{"formula": "Cs3Tb2DyS6", "sg": "C2/m, #12", "case": "substitutional vanadium impurity at the dysprosium site", "xc": "r2SCAN+rVV10 with HSE06 band edges", "zero-phonon line for hole capture in charge state -1 [eV]": 1.97, "Franck-Condon shift dFC for capture of a hole by a center of charge -1 [eV]": 0.50, "⟨ħω⟩ (h⁺ capture, initial q = -1) [meV]": 29, "HR factor S, lower limit (h⁺ capture, charge state -1)": 17.2, "classical hole capture barrier (q = -1) [eV]": 1.10, "peak emission energy Eem for hole capture at charge -1 (if radiative) [eV]": 1.47}
{"formula": "Ca2Ta2O7 (calcium pyrotantalate)", "sg": "C2/m, #12", "case": "substitutional titanium impurity at the tantalum site", "xc": "r2SCAN with HSE06 band edges", "remark": "further charges may be stable", "number of unpaired spins in charge state +1": 0.00, "number of unpaired spins in charge state 0": 1, "number of unpaired spins in charge state -1": 0.00}
{"formula": "NaInSnS4", "sg": "I-4, #82", "xc": "r2SCAN+rVV10 with HSE06 band edges", "p-type doping limit above the VBM [eV]": 1.45}
{"formula": "PuRuB2", "sg": "Pnma, #62", "case": "(001) facet, outermost layer Ru, subsurface Pu", "xc": "r2SCAN meta-GGA", "vacuum work function [eV]": 3.14}
{"formula": "BiPS4 (bismuth tetrathiophosphate)", "sg": "Ibca, #73", "case": "(011) facet, outermost layer 2 S, subsurface BiS3, from the bulk band edges", "xc": "r2SCAN+rVV10", "electron affinity χ [eV]": 4.46}
{"formula": "rutile germanium(IV) oxide", "sg": "P4_2/mnm, #136", "case": "fluorine hopping between interstitial positions, q=+1", "xc": "r2SCAN meta-GGA", "barrier to migration in the [1 -1 0] direction [eV]": 1.63, "upper bound for the barrier height of long-range 3-D migration [eV]": 1.85}
{"formula": "Li8N2Te", "sg": "I4_1md, #109", "case": "native lithium interstitial, in the growth that favours it most", "xc": "r2SCAN with HSE06 band edges", "formation energy with the Fermi level at midgap [eV]": 0.88}
{"formula": "HfZrO4 (hafnium zirconate)", "sg": "Pc, #7", "case": "complex formed by a substitutional tungsten impurity at the hafnium site and hydrogen in an interstitial position, an ordered alloy", "xc": "PBE0", "remark": "some electrons of W_Hf–H_i(-5) may be the host's own; W_Hf–H_i(-5) may not be converged; the host may rearrange around W_Hf–H_i(-5); some electrons of W_Hf(-4) may be the host's own", "pairing energy ((W_{Hf}–H_{i}) (q = -5) formed from W_{Hf} (q = -4) + H_{i} (q = -1), positive means attraction) [eV]": 0.23}
{"formula": "cubic zinc telluride", "case": "complex formed by a substitutional chlorine impurity at the tellurium site and a substitutional chlorine impurity at the tellurium site", "xc": "r2SCAN meta-GGA", "remark": "the host may rearrange around Cl_Te–Cl_Te(-2); the host may rearrange around Cl_Te(-1)", "pairing energy ((Cl_{Te}–Cl_{Te}) (q = -2) formed from Cl_{Te} (q = -1) + Cl_{Te} (q = -1), positive means attraction) [eV]": 0.14}
{"formula": "La3TlC", "sg": "Pm-3m, #221", "case": "(100) facet, outermost layer LaTl, subsurface La2C and, on the other side, outermost layer La2C, subsurface LaTl", "xc": "r2SCAN meta-GGA", "average surface energy [J m⁻²]": 0.74, "mean surface stress (fxx + fyy)/2 (tension positive) [N/m]": 1.2}
{"formula": "Li8SiO6 (octalithium silicate)", "sg": "P6_3cm, #185", "case": "(11-20) facet, outermost layer O, subsurface 3 Li (out of Li3O) and Li2O2, from the bulk band edges", "xc": "HSE06 hybrid DFT", "ionization potential [eV]": 6.10}
{"formula": "eta-Ti4Ni2O", "case": "isolated Co impurity", "xc": "r2SCAN meta-GGA", "remark": "it replaces Ni", "solution energy E_sol at solute saturation [eV]": 0.16, "solute-induced volume change [Å³ per solute atom]": -2.0, "magnetic moment of the solute atom [μB]": -0.5}
{"formula": "clausthalite (lead monoselenide)", "case": "(210) facet, outermost layer a half layer of PbSe, subsurface PbSe", "xc": "r2SCAN+rVV10", "tensile surface stress τ averaged over in-plane directions [N/m]": 0.2}
{"formula": "Ga4TiO8", "sg": "C2/m, #12", "case": "native oxygen interstitial", "xc": "r2SCAN with HSE06 band edges", "emission bandwidth at 300 K for electron capture by a center of charge -1 [eV]": 0.80}
{"formula": "ZnGa4As4S", "sg": "R3m, #160", "case": "substitutional oxygen impurity at the arsenic site, site 3a at 0 0 0.95, in the growth that favours it most", "xc": "r2SCAN with HSE06 band edges", "formation energy E_f of the defect with charge +1 for a Fermi level at the top of the valence band [eV]": 1.30, "formation energy E_f of the defect with charge 0 for a Fermi level at the top of the valence band [eV]": 2.40, "formation energy E_f of the defect with charge -1 for a Fermi level at the top of the valence band [eV]": 3.60}
{"formula": "NiSb2F8", "sg": "C2/c, #15", "case": "(001) facet, outermost layer F, subsurface F", "xc": "r2SCAN+U", "local moment on the nickel atoms nearest the surface [μB]": 1.72}
{"formula": "V2W5", "sg": "C2/m", "case": "(31-1) surface, ending in V2W5 over V2W5", "xc": "r2SCAN meta-GGA", "Δz of surface W (positive away from the slab center) [Å]": -0.05, "Δz of surface V (positive away from the slab center) [Å]": -0.07}
{"formula": "wurtzite zinc monoxide", "case": "vacancy-mediated aluminum diffusion on the zinc sublattice, q=-1", "xc": "RPA+ on r2SCAN's orbitals", "remark": "this method missed its lab check", "diffusion barrier in the (0 0 1) plane [eV]": 1.82}
{"formula": "SbAsO4", "sg": "P2_1/m, #11", "case": "substitutional silicon impurity at the arsenic site", "xc": "r2SCAN+rVV10 with HSE06 band edges", "remark": "further charges may be stable", "acceptor ionization energy (0/−) [eV]": 0.90, "(0/−) acceptor level below the conduction band [eV]": 3.81}
{"formula": "Rb2Cd(SeO3)2", "sg": "R-3m, #166", "case": "substitutional lithium impurity at the cadmium site, in the growth that favours it most", "xc": "r2SCAN with HSE06 band edges", "remark": "further charges may be stable", "formation energy E_f of the defect with charge +1 for a Fermi level at the top of the valence band [eV]": 2.45, "formation energy E_f of the defect with charge 0 for a Fermi level at the top of the valence band [eV]": 1.56, "formation energy E_f of the defect with charge -1 for a Fermi level at the top of the valence band [eV]": 2.72}
{"formula": "Mg6ZrO8", "sg": "Fm-3m", "case": "Dy on Zr's site, in the growth that favours it most", "xc": "r2SCAN with HSE06 band edges", "remark": "further charges may be stable; The perfect crystal gains by a distortion that a defect or a carrier set off in another calculation, so it is probably unstable at 0 K, and these numbers are for the undistorted form", "formation energy with the Fermi level at midgap [eV]": 1.61}
{"formula": "CaHf2Rh3", "sg": "P4/mmm, #123", "case": "(100) facet, outermost layer a half layer of Rh, subsurface CaHf2", "xc": "r2SCAN meta-GGA", "tensile surface stress τ averaged over in-plane directions [N/m]": 0.8}
{"formula": "MgNi4O5(O2)2", "sg": "P2/c, #13", "case": "(010) facet, outermost layer 2 O, subsurface 2 O and Mg", "xc": "r2SCAN meta-GGA", "local moment on the oxygen atoms nearest the surface [μB]": 0.35, "local moment on the nickel atoms nearest the surface [μB]": 1.56}
{"formula": "Pd5CdP", "sg": "P4/mmm", "case": "(101) surface, ending in half a plane of Pd over Pd and Pd", "xc": "r2SCAN meta-GGA", "tensile surface stress τ averaged over in-plane directions [N/m]": 1.3}
{"formula": "ZrPdSb", "sg": "Pnma, #62", "case": "(210) facet, outermost layer Sb, subsurface Zr", "xc": "r2SCAN meta-GGA", "vacuum work function [eV]": 4.16}
{"formula": "Sr4Ca3Mg", "sg": "P4/mmm", "case": "(001) surface, ending in Ca over Sr and Mg", "xc": "r2SCAN meta-GGA", "vacuum work function [eV]": 2.73}
{"formula": "InAsO4·H2O", "sg": "P-1", "case": "(001) surface, ending in O over O and InH", "xc": "r2SCAN meta-GGA", "tensile surface stress τ averaged over in-plane directions [N/m]": 1.1}
{"formula": "Cu3Si (tricopper silicide)", "sg": "I4/mmm, #139", "case": "(101) facet, outermost layer a half layer of Si, subsurface Cu", "xc": "r2SCAN meta-GGA", "vacuum work function [eV]": 4.71}
{"formula": "Ag2MgInF7", "sg": "Imma", "case": "(013) surface, ending in 3 F over Ag3In and, on the other side, ending in 2 F over F", "xc": "r2SCAN meta-GGA", "average surface energy [J m⁻²]": 0.58, "energy of occupied surface states above the valence band maximum [eV]": 0.70, "mean surface stress (fxx + fyy)/2 (tension positive) [N/m]": 0.7}
{"formula": "Al2SiO4F2", "sg": "Pnma, #62", "case": "(100) facet, outermost layer a half layer of O2F4, subsurface 2 Al", "xc": "r2SCAN meta-GGA", "energy of occupied surface states above the valence band maximum [eV]": 1.47, "offset of the empty surface band minimum below the bulk CBM [eV]": 0.46, "tensile surface stress τ averaged over in-plane directions [N/m]": 0.2}
{"formula": "YCuTeS", "sg": "P2_1/c, #14", "case": "yttrium on the copper site, in the growth that favours it most", "xc": "r2SCAN with HSE06 band edges", "remark": "further charges may be stable", "formation energy with the Fermi level at midgap [eV]": 2.47}
{"formula": "Bi2Se", "sg": "P-3m1", "case": "(0001) surface, ending in Bi over Bi and Se", "xc": "r2SCAN+rVV10", "surface energy [J m⁻²]": 0.26}